Task: estimate the rev-vdW-DF2 result for the reaction Cu(acac)2* → Cu(CH3C(O)CHC(CH2)O)(acac)* + H* on Al-terminated θ-CuAl2(001) precovered with 1.6 acac per nm² (1.83 nm² cell, acac: acetylacetonate) (remark: this method missed its lab check on clean surfaces' barriers; the surface itself rearranges; the layer rearranges into a higher form than its reference, and a lower one may exist; it may split as it lands).
Answer: activation barrier from the adsorbed reactant 1.08 eV

Q: What does HSE06 on r²SCAN geometries give for an O atom (bonded to 4 In; 3.53 Å from the defect) at an O vacancy holding one H (charge +1; as H on metal; the missing O was bonded to 3 In; nearest metals In at 2.1 Å, In at 2.3 Å, In at 2.5 Å, In at 3.1 Å and In at 3.2 Å) in amorphous indium-zinc oxide (5:1 In:Zn) (remark: such values missed their lab check; a learned potential made the glass)?
A: The quadrupole coupling C_Q of ¹⁷O is 3.18 MHz.

Q: What does HSE06 give for interstitial H next to interstitial H in rutile TiO2 [P42/mnm] (charge +1, spin 1/2, about C1 symmetry, nucleus: Ti with 6 O at 1.99 to 2.04 Å, with the most spin) (remark: hardly checked against measurements for such a metal; this charge is never the stable one; much of the isotropic part may be the PAW potential's error; the orbital term is left out, and may be large)?
A: The isotropic ⁴⁷Ti hyperfine coupling a is 29.7 MHz.

Task: estimate the r²SCAN on r²SCAN+rVV10 geometries result for reacted BuNH2 (turned into C4H12N (with H from the slab, with no bond to the surface)) on TiN(111) with a complete O monolayer at the would-be N positions and 1/3 ML of H bound to O (surface concentration Γ = 1.08 nm⁻²) (remark: an idealized termination; other products may be lower).
Answer: work function with the adsorbate 2.24 eV

Task: estimate the rev-vdW-DF2//r²SCAN+rVV10 result for the reaction O-H* + MoOF4 → O-MoF4(OH)* on methylated amorphous SiO2 (a model of SiOCH), with 2.8 Si-CH3 and 1.4 OH per nm² (1.45 nm² cell) (remark: not checked against measurements; one patch of a glass that a learned potential made; the slab may have a lower form).
Answer: reaction energy (from the separated reactants to the adsorbed products) -0.21 eV

Task: estimate the PBE0-D3(BJ)//ωB97X-D3(BJ) result for the gas-phase ion-pair formation e⁻ + GaMe3(PMe3) → GaMe3⁻ + PMe3⁺ + e⁻ (remark: not checked against measurements).
Answer: thermochemical threshold energy at 0 K 8.53 eV

Q: What does r²SCAN+rVV10 give for monoclinic P21/c HfO2 co-doped with La (3.12%) and Nb (3.12%) on the cation sublattice (cell and ions relaxed to zero stress, single Hf30LaNbO64 SQS cell)?
A: The effective coordination number of O is 3.4 and the mean bond length of O is 2.128 Å.

Task: estimate the r²SCAN-D4//ωB97X-D3(BJ) result for Be⁺ production in the gas phase through e⁻ + BeO → Be⁺ + O + 2e⁻ (remark: not checked against measurements).
Answer: thermochemical threshold energy at 0 K 13.51 eV